First-principles data

r2SCAN+rVV10 shifted to the HSE06 gap run on C₁₀H₁₂Nd₂O₁₄ (P1̄, #2) (remark: 4f levels left out) finished: onset of direct absorption at 1 per μm = 5.94 eV, calculated onset above band gap = 0.46 eV, onset of direct absorption at 10 per μm = 6.68 eV, direct absorption at 589 nm = 0.00 per μm, efficiency of an ideal solar cell 0.5 μm thick by direct absorption = 0.0 %